First-principles data

AgHg2InTe4 in Pmn21, (120) surface; r2SCAN+rVV10 (remark: perhaps lowered by a distortion); surface energy: 0.29 J/m²
monoclinic B₈O₃S₆ in C2, no. 5, (001) facet; r2SCAN+rVV10; surface energy: 0.11 J/m²
orthorhombic BaCO₃ in Cmcm, no. 63, (001) facet; r²SCAN; surface energy: 0.24 J/m²
orthorhombic LaCo₄Ru in Cmmm, no. 65, (131) facet; PBEsol; surface energy: 2.03 J/m²
WMoS8 in P1, (001) surface; r2SCAN+rVV10; surface energy: 0.11 J/m²
triclinic LiAgSn₂F₁₀·2H₂O in P1, no. 1, (011) facet; r²SCAN (remark: perhaps lowered by a distortion); surface energy: 0.29 J/m²
orthorhombic Sc₆Hf₂H₁₅ in Imm2, no. 44, (011) facet; r²SCAN; surface energy: 1.04 J/m²
tetragonal V₄O₅ in I4/m, no. 87, (211) facet; r²SCAN; surface energy: 1.77 J/m²
orthorhombic Ti₂TcO₆ in Imm2, no. 44, (011) facet; r²SCAN; surface energy: 0.84 J/m²
In2Cr2O7 in Cc, (100) surface; r²SCAN; surface energy: 0.89 J/m²
triclinic HgZn₂In₄Se₉ in P1, no. 1, (100) facet; r2SCAN+rVV10; surface energy: 0.55 J/m²
TeS2 in P212121, (021) surface; r2SCAN+D4; surface energy: 0.15 J/m²